First-principles data

## ZrMoO₅ in C2/c, monoclinic
DFT (r2SCAN) results
field gradient Vzz (Zr): -26.5 ×10²¹ V/m²
field gradient's asymmetry (Zr): 0.09
quadrupole coupling size (Zr): 113 MHz
highest NQR line (Zr): 33.8 MHz
field gradient Vzz (Mo): -3.54 ×10²¹ V/m²
field gradient's asymmetry (Mo): 0.65

## Ag₂TaV₂S₆ in P-1, triclinic
DFT (r2SCAN) results
field gradient Vzz (Ag): 11.8 ×10²¹ V/m²
field gradient's asymmetry (Ag): 0.97
field gradient Vzz (Ta): -8.14 ×10²¹ V/m²
field gradient's asymmetry (Ta): 0.79
quadrupole coupling size (Ta): 624 MHz
highest NQR line (Ta): 125 MHz

## VFeRu in P-3m1, trigonal
DFT (r2SCAN) results
field gradient Vzz (V): 0.53 ×10²¹ V/m²
field gradient's asymmetry (V): 0.00
quadrupole coupling size (V): 0.661 MHz
highest NQR line (V): 0.142 MHz
field gradient Vzz (Ru): 2.50 ×10²¹ V/m²
field gradient's asymmetry (Ru): 0.00

## Cs2CdNp2S6 in C2/m
r²SCAN+rVV10 results
field gradient Vzz (Cs): -13.7 ×10²¹ V/m²
field gradient's asymmetry (Cs): 0.12
quadrupole coupling size (Cs): 1.14 MHz
highest NQR line (Cs): 0.243 MHz
field gradient Vzz (Cd): 2.47 ×10²¹ V/m²
field gradient's asymmetry (Cd): 0.77

## CaPtInSn in Amm2, orthorhombic
DFT (r2SCAN) results
field gradient Vzz (In): 9.88 ×10²¹ V/m²
field gradient's asymmetry (In): 0.34
quadrupole coupling size (In): 184 MHz
highest NQR line (In): 30.4 MHz
field gradient Vzz (Sn): 8.71 ×10²¹ V/m²
field gradient's asymmetry (Sn): 0.62

## Ca₄As₂S in I-42d, tetragonal
DFT (r2SCAN) results
field gradient Vzz (Ca): -1.85 ×10²¹ V/m²
field gradient's asymmetry (Ca): 0.10
quadrupole coupling size (Ca): 1.82 MHz
highest NQR line (Ca): 0.390 MHz
field gradient Vzz (As): 4.91 ×10²¹ V/m²
field gradient's asymmetry (As): 0.67

## BiIn₂RuO₈ in Cmmm, orthorhombic
DFT (r2SCAN) results
field gradient Vzz (Bi): 39.5 ×10²¹ V/m²
field gradient's asymmetry (Bi): 0.46
quadrupole coupling size (Bi): 403 MHz
highest NQR line (Bi): 65.9 MHz
field gradient Vzz (In): -3.75 ×10²¹ V/m²
field gradient's asymmetry (In): 0.01

## 3R-CaGe2 in R-3m
DFT (r2SCAN) results
field gradient Vzz (Ca): -1.49 ×10²¹ V/m²
field gradient's asymmetry (Ca): 0.00
quadrupole coupling size (Ca): 1.47 MHz
highest NQR line (Ca): 0.316 MHz
field gradient Vzz (Ge): -8.30 ×10²¹ V/m²
field gradient's asymmetry (Ge): 0.00

## Ti4MoSe4 in I4/m
DFT (r2SCAN) results
field gradient Vzz (Ti): -2.74 ×10²¹ V/m²
field gradient's asymmetry (Ti): 0.02
quadrupole coupling size (Ti): 16.4 MHz
highest NQR line (Ti): 3.51 MHz
field gradient Vzz (Mo): -11.8 ×10²¹ V/m²
field gradient's asymmetry (Mo): 0.00

## VWC in P3m1
DFT (r2SCAN) results
field gradient Vzz (C): -0.01 ×10²¹ V/m²

## Ti₂RuAl in P4/mmm, tetragonal
DFT (r2SCAN) results
field gradient Vzz (Ti): -1.64 ×10²¹ V/m²
field gradient's asymmetry (Ti): 0.00
quadrupole coupling size (Ti): 9.82 MHz
highest NQR line (Ti): 2.10 MHz
field gradient Vzz (Ru): -1.49 ×10²¹ V/m²
field gradient's asymmetry (Ru): 0.00

## Zr₅In₂C₃ in R-3m, rhombohedral
DFT (r2SCAN) results
field gradient Vzz (In): -26.6 ×10²¹ V/m²
field gradient's asymmetry (In): 0.00
quadrupole coupling size (In): 497 MHz
highest NQR line (In): 82.9 MHz

## LiAgMgBr₄ in Imma, orthorhombic
r²SCAN+rVV10 results
field gradient Vzz (Mg): -0.68 ×10²¹ V/m²
field gradient's asymmetry (Mg): 0.47
quadrupole coupling size (Mg): 3.27 MHz
highest NQR line (Mg): 0.943 MHz

## KAc₂NbO₆ in C2/m, monoclinic
DFT (r2SCAN) results
field gradient Vzz (K): 1.76 ×10²¹ V/m²
field gradient's asymmetry (K): 0.58
quadrupole coupling size (K): 2.56 MHz
highest NQR line (K): 1.35 MHz
field gradient Vzz (Nb): 9.31 ×10²¹ V/m²
field gradient's asymmetry (Nb): 0.04

## Sc₂MgPt₄Ga in P4/mmm, tetragonal
DFT (r2SCAN) results
field gradient Vzz (Mg): 0.75 ×10²¹ V/m²
field gradient's asymmetry (Mg): 0.00
quadrupole coupling size (Mg): 3.59 MHz
highest NQR line (Mg): 1.08 MHz

## CaPaMo2O8 in I-4
r²SCAN+U results
field gradient Vzz (Ca): 0.125 ×10²¹ V/m²
field gradient's asymmetry (Ca): 0.00
quadrupole coupling size (Ca): 0.123 MHz
highest NQR line (Ca): 0.026 MHz